transition-state theory on optB88-vdW//r²SCAN+rVV10 gives the reaction [C4H7O2]* + HfCl4 → Cl* + [C4H7O2]HfCl3 at a full inhibitor layer of butanoic acid (bound by nPrCOOH + NH2* → C4H7O2* + NH3; 4.3 per nm²), less one molecule per cell, on a-Si3N4 with an areal density of 4.3 per nm² for NH2 and 4.3 per nm² for NH (1.16 nm² slab cell, gas phase at 10 Pa) (remark: not checked against measurements; an unconfirmed saddle; its edge-sharing tetrahedra may be unusually reactive; one patch of a glass that a learned potential made; the slab has a lower form; with estimated vibrations) a log10 of the net rate per site in s⁻¹, ignoring competing reactions (150 °C) of -8.9, a log10 of the net rate per site in s⁻¹, ignoring competing reactions (250 °C) of -4.8 and a log10 of the net rate per site in s⁻¹, ignoring competing reactions (350 °C) of -3.5.
transition-state theory on optB88-vdW//r²SCAN+rVV10 gives the reaction [C2H3O2]* + MoO2Br2 → Br* + [C2H3O2]MoO2Br* at a full inhibitor layer of acetic acid (bound by AcOH → C2H3O2* + ½ H2; 5.6 per nm²) on clean TiN(100) surface (1.78 nm² slab cell, gas phase at 10 Pa) (remark: not checked against measurements; from a constrained structure, not a true saddle; in the adsorbed product the ligand only bridges to the surface; the adsorbed precursor is ionized, so this holds only at about one per cell; the constraint may raise the top; the product can fall back, so it assumes a further step that takes 1 s; with estimated vibrations) a log10 of the net rate per site in s⁻¹, ignoring competing reactions (250 °C) of -13.7, a log10 of the net rate per site in s⁻¹, ignoring competing reactions (400 °C) of -14.0 and a log10 of the net rate per site in s⁻¹, ignoring competing reactions (550 °C) of -14.2.
transition-state theory on HSE06-D3(BJ)//r²SCAN+rVV10 predicts that the reaction O-H* + Hf(MeCp)2Me(OMe) → O-Hf(MeCp)2Me* + MeOH (Hf(MeCp)2Me(OMe) = methoxo(methyl)bis(methylcyclopentadienyl)hafnium) on amorphous Ta2O5 surface with an OH density of 4.7 nm⁻² (1.27 nm² slab cell, gas phase at 10 Pa) (remark: r2SCAN+rVV10 missed its lab check on sticking probabilities; one patch of a glass that a learned potential made; the adsorbed molecule has a nearly broken bond; the slab has a lower form; with estimated vibrations) has a log10 of the net rate per site in s⁻¹, ignoring competing reactions (150 °C) of 4.1, a log10 of the net rate per site in s⁻¹, ignoring competing reactions (250 °C) of 4.1, a log10 of the net rate per site in s⁻¹, ignoring competing reactions (350 °C) of 4.0 and a log10 of the net rate per site in s⁻¹, ignoring competing reactions (450 °C) of 3.9.
transition-state theory on rev-vdW-DF2//r²SCAN+rVV10 gives the reaction O-H* + Ta(NMe2)5 → O-Ta(NMe2)4* + HNMe2 (Ta(NMe2)5 = pentakis(dimethylamido)tantalum) on amorphous Al2O3 with 7.2 OH per nm² (1.11 nm² cell, gas at 10 Pa) (remark: this method missed its lab check on sticking probabilities; crowded by its periodic images; includes a rearrangement of the surface; one patch of a glass that a learned potential made; other bonds change too; the slab has a lower form) a log10 of the net rate per site in s⁻¹, ignoring competing reactions (150 °C) of 4.1, a log10 of the net rate per site in s⁻¹, ignoring competing reactions (250 °C) of 4.1, a log10 of the net rate per site in s⁻¹, ignoring competing reactions (350 °C) of 4.0 and a log10 of the net rate per site in s⁻¹, ignoring competing reactions (450 °C) of 3.7.